Calculated properties

Task: estimate the r²SCAN result for polar o-ZrO₂ with 6.25% of the cations replaced by Ti ((111) film at -2% biaxial strain, one quasi-random Zr30Ti2O64 cell, single domain, axis 1 the long one and 3 along the polarization as counted from fluorite) (remark: not checked against measurements).
Answer: effective thin-film piezoelectric coefficient d33,f (substrate-clamped, along the surface normal) -3.44 pm/V

Q: What does DFT-LDA give for Si-doped wurtzite AlN with Si on 6.25% of cation sites and charge-compensating vacancies on 2.08% of cation sites ((0001) film at -1% biaxial strain, one quasi-random Al44Si3N48 cell, single domain) (remark: the same calculation in r2SCAN+rVV10 missed its lab check)?
A: The effective thin-film piezoelectric coefficient d33,f (substrate-clamped, along the surface normal) is 3.80 pm/V.

Task: estimate the GGA-PBEsol result for wurtzite-type Al₀.₆₇Sc₀.₃₃N with yttrium substituted on 16.7% of the cation sites ((0001) film at -2% biaxial strain, one quasi-random Al24Sc16Y8N48 cell, single domain) (remark: the same calculation in r2SCAN+rVV10 missed its lab check).
Answer: effective thin-film piezoelectric coefficient d33,f (substrate-clamped, along the surface normal) 14.06 pm/V

Task: estimate the r²SCAN+rVV10 result for polar o-ZrO₂ with 6.25% of the cations replaced by Sc and 1.56% of the O sites left vacant as compensation ((111) film at -1% biaxial strain, one quasi-random Zr30Sc2O63 cell, single domain, axis 1 the long one and 3 along the polarization as counted from fluorite) (remark: not checked against measurements).
Answer: effective thin-film piezoelectric coefficient d33,f (substrate-clamped, along the surface normal) -2.24 pm/V

Task: estimate the GGA-PBEsol result for polar orthorhombic (Pca21) HfO2 with Mg on 3.12% of the cation sites and compensating vacancies on 1.56% of the O sites ((111) film at -1% biaxial strain, one quasi-random Hf31MgO63 cell, single domain, axis 1 the long one and 3 along the polarization as counted from fluorite) (remark: not checked against measurements).
Answer: effective thin-film piezoelectric coefficient d33,f (substrate-clamped, along the surface normal) -2.06 pm/V

Task: estimate the r²SCAN result for polar orthorhombic (Pca21) ZrO2 with Mg on 3.12% of the cation sites and compensating vacancies on 1.56% of the O sites ((111) film at +2% biaxial strain, one quasi-random Zr31MgO63 cell, single domain, axis 1 the long one and 3 along the polarization as counted from fluorite) (remark: not checked against measurements).
Answer: effective thin-film piezoelectric coefficient d33,f (substrate-clamped, along the surface normal) 0.39 pm/V

Q: What does GGA-PBEsol give for wurtzite Al0.75Sc0.25N with La on 16.7% of the cation sites ((0001) film at 0% biaxial strain, one quasi-random Al28Sc12La8N48 cell, single domain) (remark: the same calculation in r2SCAN+rVV10 missed its lab check)?
A: The effective thin-film piezoelectric coefficient d33,f (substrate-clamped, along the surface normal) is 11.07 pm/V.

Q: What does r²SCAN+rVV10 give for wurtzite-type GaN with gadolinium substituted on 16.7% of the cation sites ((0001) film at +1% biaxial strain, one quasi-random Ga40Gd8N48 cell, single domain) (remark: this method missed its lab check)?
A: The effective thin-film piezoelectric coefficient d33,f (substrate-clamped, along the surface normal) is 5.10 pm/V.